First-principles data

DFT-r2SCAN gives Ni3Ag6InSb [Cm, monoclinic] a smallest first-neighbour distance of nickel of 2.705 Å and a distance from nickel to the furthest atom in its first coordination sphere of 3.010 Å.
DFT-r2SCAN predicts that VNi2Si [P2_1/m, monoclinic] has a smallest first-neighbour distance of nickel of 2.253 Å and a distance from nickel to the furthest atom in its first coordination sphere of 2.789 Å.
DFT-PBEsol gives Co2Pt2Ni3 [C2/m, monoclinic] a smallest first-neighbour distance of nickel of 2.534 Å and a distance from nickel to the furthest atom in its first coordination sphere of 2.601 Å.